Simulation summary

* [GeCl₂(OH)]⁻(aq), trigonal pyramidal, S = 0: B3LYP-D4/C-PCM with no outer waters bond length from Ge to Cl 2.402 Å, bond length from Ge to hydroxide 1.869 Å